First-principles data

Calculations on a Ga atom (bonded to 4 O; 3.49 Å from the defect) at an O vacancy (charge 0; the missing O was bonded to 1 In and 3 Zn; nearest metals In at 1.6 Å, Zn at 1.8 Å, Zn at 2.2 Å, Zn at 2.6 Å and In at 3.2 Å) in amorphous InGaZnO₄ with DFT-r2SCAN (remark: such values missed their lab check; a learned potential made the glass) yield a quadrupole coupling C_Q of ⁷¹Ga of 19.5 MHz and a field-gradient asymmetry η of 0.28.